DFT results

A strontium-for-titanium substitution (SrTi) (12-fold site) in Ti₅Se₄ (I4/m) (1/15 substitution) was studied in HSE, where its substitution energy equals 4.16 eV.